Calculated properties

Q: What does r²SCAN+U give for interstitial Cu in Ba2HoCu2CoO7 (Pmmm) (remark: 4f moments left out)?
A: The Cu–host binding energy for a single guest atom is -1.28 eV, the volume change on inserting one Cu atom is 30.4 Å³ and the change in the cell's net magnetic moment due to a single copper interstitial is 1 Bohr magnetons.